First-principles data

Calculations on HfTi₂Te₆ (space group P3̄1m) with HSE06+D3(BJ) (remark: doubtful: the average over energy may be far from the value at the Fermi level itself, and can even change the other way) yield a density of states within about 0.2 eV of the Fermi level of 0.239 states/eV per atom.